First-principles data

cubic RbCuH2 (space group Fd-3m) by r2SCAN meta-GGA -> energy spacing of the two uppermost valence bands 0.00 eV
LiVMoO6 (space group Cm) by r2SCAN meta-GGA -> V–O nearest-neighbor distance 1.62 Å, Mo–O nearest-neighbor distance 1.70 Å, Li–O nearest-neighbor distance 2.00 Å
CsCuS3 (space group C2/c) by HSE06 hybrid DFT -> calculated VBM–CBM gap 1.9 eV
tetragonal ScFeRuSi2 (space group I-4m2) by r2SCAN meta-GGA -> perceptual lightness L* 77, color coordinate a* -2, color parameter b* 4, metric chroma C*ab 4
tetragonal LaCu4Si3 (space group P4/mmm) by r2SCAN meta-GGA -> spectral width of the hyperbolic regime 0.00 eV, ⟨ε2^inter⟩ (800–2500 nm) 22
rhombohedral BaCo(AsO4)2 (space group R-3) by r2SCAN+U shifted to the HSE06 gap -> RI at 589 nm (polarization ⊥ c) 2.26, refractive index along the c axis at 589 nm 2.23
NaNpSe2 (space group R-3m) by r2SCAN+rVV10 -> electron DOS mass mde 0.76 mₑ, conduction-band effective DOS at 300 K 1.6e+19 cm^-3, separation between the lowest conduction band and the next one of the same spin 0.56 eV, spin splitting between the conduction band edges 0.58 eV, hole effective mass mh* 1.1 mₑ, hole DOS mass mdh 0.79 mₑ
rhombohedral Tl2DyGaI6 (space group R3) by r2SCAN+rVV10 shifted to the HSE06 gap -> RI at 589 nm (polarization ⊥ c) 2.42, refractive index along the c axis at 589 nm 2.34
monoclinic Ca3In2Br8 (space group C2/m) by r2SCAN+rVV10 -> electron mass 30° off the ab-plane normal 0.54 mₑ, conduction-band effective mass along b 0.65 mₑ, effective electron mass at 9° to the [10−1] direction 1.4 mₑ
SrPa2Cl11 (space group I4/mcm) by r2SCAN+rVV10 -> average Sr Bader charge 1.69 e, average Pa Bader charge 2.60 e, average Cl Bader charge -0.63 e
orthorhombic Mg2MnGaN4 (space group Pmn21) by r2SCAN meta-GGA -> mean Mg Bader volume 5.2 Å³, mean Mn Bader volume 8.1 Å³, mean Ga Bader volume 9.7 Å³, mean N Bader volume 16.3 Å³
SnP4O12 (space group C2/c) by r2SCAN meta-GGA -> number of 2p electrons per oxygen atom in filled states 5.0, mean energy of the filled oxygen 2p states measured from the valence band edge -2.92 eV
monoclinic Na3Co5O10 (space group Cm) by HSE06 hybrid DFT -> calculated minimum direct band gap 2.71 eV
cubic BaU2N4 (space group Fd-3m) by r2SCAN meta-GGA -> U–N nearest-neighbor distance 2.28 Å, Ba–N nearest-neighbor distance 2.65 Å
Eu(SCN)2 (space group C2/c) by r2SCAN meta-GGA -> number of 2p electrons per nitrogen atom in filled states 3.6, mean energy of the filled nitrogen 2p states measured from the valence band edge -6.36 eV, number of 3p electrons per sulfur atom in filled states 4.2, mean energy of the filled sulfur 3p states measured from the valence band edge -5.03 eV
Ba3MnNpS6 (space group R-3c) by r2SCAN+rVV10 -> Mn NQCC (absolute value) 2.34 MHz, maximum manganese nuclear quadrupole resonance (NQR) frequency 0.703 MHz, zz component of the S electric-field-gradient tensor in its principal axis system -1.37 ×10²¹ V/m², ηQ(S) 0.84, S NQCC (absolute value) 2.30 MHz, maximum sulfur nuclear quadrupole resonance (NQR) frequency 1.28 MHz
triclinic NaCu2HfCl8 (space group P-1) by r2SCAN+U+rVV10 -> modulus of the Cu atomic spin moment with SO coupling 0.32 μ_B
monoclinic Y2IrO6 (space group P21/c) by r2SCAN meta-GGA -> mean Y Bader volume 12.4 Å³, mean Ir Bader volume 10.2 Å³, mean O Bader volume 13.7 Å³
Li2BeSiS4 (space group I-4) by r2SCAN meta-GGA -> zz component of the Be electric-field-gradient tensor in its principal axis system 0.016 ×10²¹ V/m², ηQ(Be) 0.00, Be NQCC (absolute value) 0.021 MHz, maximum beryllium nuclear quadrupole resonance (NQR) frequency 0.010 MHz, zz component of the Si electric-field-gradient tensor in its principal axis system 0.158 ×10²¹ V/m², ηQ(Si) 0.00
rhombohedral K4LaY3Te8 (space group R-3m) by r2SCAN+rVV10 -> Y–Te nearest-neighbor distance 3.11 Å, La–Te nearest-neighbor distance 3.20 Å, K–Te nearest-neighbor distance 3.43 Å
orthorhombic Y6Ru5Pt (space group Immm) by r2SCAN meta-GGA -> elastic stiffness constant C44 43.5 GPa, elastic stiffness constant C55 68.4 GPa, elastic stiffness constant C66 43.1 GPa
Y8RuAl3 (space group P63mc) by r2SCAN meta-GGA -> zz component of the Ru electric-field-gradient tensor in its principal axis system 1.45 ×10²¹ V/m², ηQ(Ru) 0.00, Ru NQCC (absolute value) 16.1 MHz, maximum ruthenium nuclear quadrupole resonance (NQR) frequency 4.84 MHz, zz component of the Al electric-field-gradient tensor in its principal axis system 1.13 ×10²¹ V/m², ηQ(Al) 0.57
RaPdCl6 (space group R-3m) by r2SCAN+rVV10 -> Pd–Cl nearest-neighbor distance 2.33 Å, Ra–Cl nearest-neighbor distance 3.29 Å
orthorhombic RbHg2I (space group Cmcm) by r2SCAN+rVV10 -> electron DOS mass mde 1.7 mₑ, conduction-band effective DOS at 300 K 5.7e+19 cm^-3, gap to the next-higher conduction band 0.40 eV, hole effective mass mh* 0.40 mₑ, hole DOS mass mdh 2.9 mₑ, 300 K effective density of valence-band states NV 1.2e+20 cm^-3
trigonal RbMnIO6 (space group P312) by r2SCAN meta-GGA -> heat of formation -1.2 eV atom⁻¹
Ba2NdRuO6 (space group Fm-3m) by r2SCAN meta-GGA -> energy separation to the next valence band of the same spin 0.25 eV
rhombohedral La8Sb3PTe4 (space group R-3m) by r2SCAN+rVV10 -> density of states at the Fermi level with spin-orbit coupling 0.44 per eV per atom
ZrGeAs (space group Pnma) by r2SCAN meta-GGA -> number of 4d electrons per zirconium atom in filled states 3.1, EF-referenced center of mass of the occupied Zr 4d partial DOS -2.40 eV, number of 4s electrons per germanium atom in filled states 1.4, EF-referenced center of mass of the occupied Ge 4s partial DOS -8.39 eV, number of 4p electrons per germanium atom in filled states 2.7, number of 4s electrons per arsenic atom in filled states 1.6
hexagonal Ca2Mg6Ge3 (space group P-62m) by r2SCAN meta-GGA -> number of 4s electrons per germanium atom in filled states 1.8, EF-referenced center of mass of the occupied Ge 4s partial DOS -8.41 eV, number of 4p electrons per germanium atom in filled states 4.4, EF-referenced center of mass of the occupied Ge 4p partial DOS -2.18 eV
monoclinic Rb2NiNp3O12 (space group C2/m) by r2SCAN+U -> μ_Ni 1.68 μ_B
monoclinic La2RhCuAu (space group P21/m) by r2SCAN meta-GGA -> ρ × λ (worst axis) 22.4 ×10⁻¹⁶ Ω m²
hexagonal Hf3Zr3IrSb2 (space group P-62m) by r2SCAN meta-GGA -> ρ × λ (worst axis) 52.2 ×10⁻¹⁶ Ω m²